Computed values

We ran optB88-vdW//r2SCAN+rVV10 on the reaction MoCl5 → MoCl4* + Cl* at a full inhibitor layer of (dimethylamino)trimethylsilane (bound by SiMe3(NMe2) + H* → SiC3H9* + C2H7N; 3.9 per nm²), less one molecule per cell, on amorphous Ta2O5 with 4.7 OH/nm² (A = 1.27 nm² per cell) (remark: not checked against measurements; a higher saddle may lie on the way; an unconfirmed saddle; one patch of a glass that a learned potential made; the slab has a lower form) and found that its transition-state energy referenced to the reactants at infinite separation is 0.04 eV and its transition-state energy relative to the adsorbed state is 0.72 eV. When the reaction HfCp(NMe2)3 → Hf(C5H5)(NMe2)2* + NMe2* (HfCp(NMe2)3 = (cyclopentadienyl)tris(dimethylamido)hafnium) at a full inhibitor layer of 1-hexyne (bound by BuCCH → C6H9* + ½ H2; 6.1 per nm²) on bare Cu(111) (1.48 nm² cell, gas at 10 Pa) is calculated with transition-state theory on r2SCAN+rVV10 (remark: not checked against measurements; a surface atom is drawn up, over an unknown barrier; from a constrained structure, not a true saddle; its electronic state is in doubt; with estimated vibrations), the log10 of the first-order pre-exponential factor for reaction of the adsorbed species in s⁻¹ at 250 °C is 9.8 and the log10[k(250 °C)/s⁻¹] for the adsorbed precursor state reacting is -33.3. When the gas-phase reaction SbCl2(NCO) → SbCl2 + NCO is calculated with a collision-limit estimate on CCSD(T)//PBE0-D3(BJ) (remark: not checked against measurements), the log10 k∞ (s⁻¹), upper bound, 200 °C is -17.6, the log10 k∞ (s⁻¹), upper bound, 300 °C is -11.3 and the log10 k∞ (s⁻¹), upper bound, 400 °C is -7.0. We ran LC-ωPBE on a Si dangling bond back-bonded to three Si atoms near the interface of a Si(001)/SiO2/HfO2 stack (0.6 Å into the Si from interface 4, the lower (001) face of Si against SiO2, total charge 0, reaction: Si• + H2 → Si-H + H) (remark: one path at one site in one model; the released atom ends up bonded, not free; an end point may not be fully relaxed; more than one step, with one saddle converged; the same calculation in HSE06 missed its lab check) and found that its forward activation energy is 1.06 eV. We ran HSE on Bi_Zr in HfZrO4 (HZO) (space group P21) (atomically ordered alloy) and found that its distance between Bi and its nearest neighbor O in the +1 charge state is 2.04 Å, its Bi displacement from the ideal lattice site, charge state +1 is 0.05 Å, its distance between Bi and its nearest neighbor O in the -1 charge state is 2.18 Å and its Bi displacement from the ideal lattice site, charge state -1 is 0.10 Å. When a surface Ga atom (bonded to 4 O, and to N of the adsorbate; 0.8 Å below the adsorbate-free surface's top heavy atom) beside intact adsorbed Ti(NMe2)4 on amorphous InGaZnO4 with 6.9 OH groups/nm² (adsorbed at a surface density of 0.86 × 10¹⁴ per cm²) is calculated with r2SCAN ΔSCF on r2SCAN+rVV10 geometries (remark: its lab check passed, but had no case like this; one small patch, and a learned potential made the glass; the surface is metastable, as it has a lower form), the gallium 2p3/2 core-electron binding energy shift (ΔCEBE) from the same level in the substrate is -0.05 eV, the initial-state Ga 2p3/2 chemical shift referenced to the substrate signal is -0.24 eV and the final-state relaxation term in BE(Ga 2p3/2) − BE(substrate Ga 2p3/2) is 0.19 eV. When the transition state in the aqueous cleavage of the Ge-Si bond of Ge(GeH3)(SiH3)(OH)-SiH3 (a cluster model of SiGe) by HF (3 further explicit waters, etchant at 1 mol/L, direct path with no adduct; at this point: Ge-F forms, Ge-Si breaks and 2 H transfers) is calculated with B3LYP-D4/C-PCM, the Ge–Si distance to the leaving group is 3.633 Å, the abs(ν_imag) is 682 cm^-1, the length of the forming Ge–F bond is 1.845 Å and the angle θ between the incipient bond and the bond to the leaving group (LG) is 173 deg. When the product complex of the gas-phase ligand exchange Rh(CH2CHCH2)3 + SiH2Cl2 → Rh(CH2CHCH2)2Cl + SiH2ClCH2CHCH2 (singlet) is calculated with ωB97M-V//ωB97X-D3(BJ) (remark: not checked against measurements), the H_rel (298 K, separated reactants as zero) is -24.0 kJ/mol. We ran transition-state theory on rev-vdW-DF2//r2SCAN+rVV10 on the reaction [C2H5O]* + RuCp2 → C5H5* + [C2H5O]Ru(C5H5) (RuCp2 = bis(cyclopentadienyl)ruthenium) at a full inhibitor layer of ethanol (bound by EtOH → C2H5O* + ½ H2; 6.7 per nm²) on TiN(100) (clean surface) (1.78 nm² surface unit cell, gas-phase pressure of 10 Pa) (remark: not checked against measurements; from a constrained structure, not a true saddle; with estimated vibrations) and found that its log10[k(250 °C)/s⁻¹] for the adsorbed precursor state reacting is -54.4. When a C atom (in CHF2; bonded to H and 2 F, and to C of the surface) of reacted CF2 (turned into CHF2 (with H from the slab, on C)) on α-cristobalite SiO2(101) surface with 2.4 OSi(CH3)3 and 2.4 OH groups per nm² (adsorbed at a surface density of 0.61 × 10¹⁴ per cm²) is calculated with r2SCAN ΔSCF on r2SCAN+rVV10 geometries (remark: its lab check passed, but had no case like this; one of several forms of this termination; other products may be lower), the carbon 1s ionisation energy referred to the adsorbate-free surface's vacuum level after calibration against a single measured line is 294.91 eV. When the gas-phase reaction AlMeCl2(OH2) → AlMeCl2 + H2O is calculated with a collision-limit estimate on CCSD(T)//PBE0-D3(BJ) (remark: not checked against measurements), the log10 k∞ (s⁻¹), upper bound, 200 °C is 6.5, the log10 k∞ (s⁻¹), upper bound, 300 °C is 8.3 and the log10 k∞ (s⁻¹), upper bound, 400 °C is 9.6. We ran ωB97M-V//ωB97X-D3(BJ) on the pre-reaction complex of the gas-phase protolysis ScCl3 + H2O2 → Sc(OOH)Cl2 + HCl (spin multiplicity 1) (remark: not checked against measurements) and found that its H_rel (298 K, separated reactants as zero) is -113.3 kJ/mol. When a single Rh adatom on bare GaAs(110) is calculated with transition-state theory on HSE06//r2SCAN+rVV10 with r2SCAN+rVV10's prefactor (remark: the same calculation in r2SCAN+rVV10 missed its lab check on barriers; it lies within the top layers, so is no ordinary adatom), the single-path hopping rate in the second most favorable direction at 25 °C is 1.8e-14 s⁻¹, the single-path hopping rate in the second most favorable direction at 100 °C is 3.1e-09 s⁻¹, the single-path hopping rate in the second most favorable direction at 250 °C is 0.0028 s⁻¹ and the single-path hopping rate in the second most favorable direction at 400 °C is 5.6 s⁻¹. When the gas-phase reaction HN(CH3)2 + SiH(NH2)3 → H2 + Si(NH2)3(N(CH3)2) (second reactant: a molecular model of a hydride on nitride; surface modeled: silicon nitride) is calculated with PW6B95-D3(BJ)//ωB97X-D3(BJ) (remark: not checked against measurements), the reaction enthalpy ΔHr (298 K) is -59.5 kJ/mol. We ran r2SCAN-D4//ωB97X-D3(BJ) on the gas-phase dissociative electron attachment e⁻ + InH2(SMe) → InH2⁻ + SMe (remark: not checked against measurements) and found that its thermochemical reaction threshold ΔE(0 K) is 1.68 eV. We ran B2GP-PLYP-D3(BJ)//ωB97X-D3(BJ) on the gas-phase dissociative ionization e⁻ + CrO2HEt → CrO2H + C2H5⁺ + 2 e⁻ (remark: not checked against measurements; the double hybrid and the other functionals disagree; spin-contaminated) and found that its thermochemical reaction threshold ΔE(0 K) is 12.96 eV. When O on N's site next to interstitial F in wurtzite GaN (space group P63mc) (charge +1, spin 1/2, about C1 symmetry, nucleus: Ga with 4 N at 1.94 Å, 1.94 Å from the atom with the most spin) is calculated with r2SCAN on HSE06 geometries (remark: this charge is never the stable one; the isotropic part lacks core polarization; in a test radical the isotropic part was over 25% off the all-electron value), the gallium-69 contact hyperfine constant is -83.2 MHz and the axial hyperfine coupling constant b of ⁶⁹Ga (with A∥ = a + 2b) is -2.46 MHz. We ran r2SCAN + Boltzmann transport with a constant mean free path on Hf2Ni2Sn (space group P42/mnm) (r2SCAN structure) (remark: this method missed its lab check; the mean Hall coefficient's sign depends on the scattering that is assumed; the bands' parts of the mean Hall coefficient nearly cancel, so unequal scattering could change even its sign) and found that its ordinary Hall coefficient R0 at 295 K in a weak field parallel to a (negative for electron-like carriers) is -6.41 ×10⁻¹⁰ m³/C, its ordinary weak-field Hall coefficient at 295 K with the field along the c axis (negative for electron-like carriers) is 10.7 ×10⁻¹⁰ m³/C and its 295 K ordinary Hall coeff. (low field, avg. over directions, − for electrons, + for holes) is -0.693 ×10⁻¹⁰ m³/C. When hexagonal wurtzite GaN having Ca on 6.25% of its cation sites and compensating vacancies on 2.08% of its N sites (stress-free, single Ga45Ca3N47 special quasirandom structure, lowest-barrier path found without constraints for polarization reversal in 48 formula units) is calculated with LDA (remark: not checked against measurements), the ferroelectric switching barrier is 103.9 meV per formula unit. We ran ωB97M-V/SMD//B3LYP-D4 on the cleavage of the Si–Si bond in the Si cluster model Si(OH)2F-SiH3 by HF in water (3 additional explicit waters, etchant concentration 1 mol/L, associative mechanism, alternative to the lowest-energy path located) (remark: this method missed its lab check) and found that its Gibbs free energy of activation ΔG‡ at 25 °C for the greatest climb from the reactants or any previously reached minimum is 87.1 kJ/mol. We ran r²SCAN on Cu at the Σ11 symmetric tilt grain boundary of bcc Mo with boundary plane (332) and tilt axis [1-10] (solute swapped for a Mo atom 3.8 Å from the plane of the boundary, one per 0.93 nm² of boundary area) (remark: this method missed its lab check) and found that its E_seg relative to a substitutional site in bulk Mo (negative if bound) is -0.13 eV. We ran r2SCAN+rVV10 on C_S point defect in suspended monolayer 2H-WS2 and found that its charge state with the lowest formation energy at midgap EF is 0.00 e. When Ca (single atom) / pristine free-standing graphene is calculated with r2SCAN+rVV10 (remark: not checked against measurements; assumes that the spin changes freely), the cross-layer diffusion barrier starting at the landing site is 11.41 eV. We ran ωB97M-V//PBE0-D3(BJ) on the gas-phase reaction Zr(MeCp)(NMe2)3 → Zr(MeCp)(NMe2)2 + NMe2 (remark: not checked against measurements) and found that its bond dissociation energy at 298 K (as an enthalpy) is 346.3 kJ/mol, its ΔG (298 K, 1 bar) is 287 kJ/mol, its ΔG (500 K, 1 bar) is 247 kJ/mol and its ΔG (700 K, 1 bar) is 208 kJ/mol. When the reaction Hf* + 4 F* + 2 Hhfac(g) → Hf vacancy + HfF2(hfac)2(g) + 2 HF(g) at a top Hf atom (originally bonded to 6 F) on HfOF2 (amorphous) (surface area of 1.39 nm² per cell) is calculated with ωB97M-V//r2SCAN+rVV10 (remark: r2SCAN+rVV10 missed its lab check on which materials etch; one site of one small amorphous model), the overall reaction energy per atom removed is 2.43 eV. When the band of the antisymmetric deformation of GeH3 bonded to Si (2 modes per cell) at the reacting site after the step GeH4(g) → GeH3* + H* (at the two atoms of one dimer (bare Si and bare Si)) on clean Si0.25Ge0.75(001)-2×1 (in-plane cell area of 2.5 nm²) is calculated with r2SCAN+rVV10 (remark: not checked against measurements; this method's intensities are noisy on Si and Ge, and weak ones by twofold or more; the product may have lower forms), the surface-normal component of the infrared intensity per cell is 1.6 km/mol. When the isolated neutral Mn–Re diatomic system (energies in the center-of-mass system, classical scattering by the repulsive branch of the lowest state identified) is calculated with scalar-relativistic r2SCAN (remark: not checked against measurements), the transport cross section at 100 eV is 3.86 Å², the transport cross section at 300 eV is 2.59 Å², the transport cross section at 1000 eV is 1.53 Å² and the transport cross section at 3000 eV is 0.849 Å². When gaseous WFCl2⁻ (quintet, anion of: dichlorofluorotungsten) is calculated with B2GP-PLYP-D3(BJ)//ωB97X-D3(BJ) (remark: the singlet is spin-contaminated, so the true gap may differ much; a ground state's spin is unsure), the electronic energy of the singlet state with respect to the quintet state is 0.41 eV. When a Zn atom (bonded to 4 O; 3.35 Å from the defect) at interstitial H (charge -1; as a hydroxyl; nearest metals Ga at 2.4 Å, In at 2.4 Å, Ga at 2.6 Å, Ga at 2.7 Å and Ga at 3.3 Å) in amorphous In-Ga-Zn oxide (In:Ga:Zn = 1:4:1) is calculated with LAK on r2SCAN geometries (remark: such values missed their lab check; a learned potential made the glass; metals trap two of the electrons, and in HSE06 such forms are almost never as stable as charge +1; includes a lasting rearrangement of the glass), the ⁶⁷Zn quadrupolar coupling constant C_Q is 15.7 MHz. We ran harmonic transition-state theory on rev-vdW-DF2 on SiBrI* → SiI* + Br* on the Si-terminated TaSi2(10-12) surface (remark: this method missed its lab check on barriers) and found that its lg(k_fwd/s⁻¹) at 200 °C is 10.6, its lg(k_fwd/s⁻¹) at 300 °C is 10.9, its lg(k_fwd/s⁻¹) at 400 °C is 11.2 and its log10 of the reverse rate constant in s⁻¹ at 300 °C, per site at unit coverages is 4.1. We ran r2SCAN+rVV10 on an adsorbed rhodium cluster of 2 atoms on clean MgO(100) (unreacted with the surface) (remark: this method missed its lab check) and found that its energy of the heaped or upright form less the flat-lying form is 0.52 eV. We ran transition-state theory on rev-vdW-DF2//r2SCAN+rVV10 on tetrakis(dimethylamido)hafnium adsorbed on a full inhibitor layer of acetic acid (bound by AcOH + NH2* → C2H3O2* + NH3; 4.3 per nm²), less one molecule per cell, on a-Si3N4 with 4.3 NH2/nm² and 4.3 NH/nm² (A = 1.16 nm² per cell) (remark: not checked against measurements; one patch of a glass that a learned potential made; the slab has a lower form; with estimated vibrations) and found that its log10 of the rate constant for non-dissociative desorption in s⁻¹ at 150 °C is 11.1.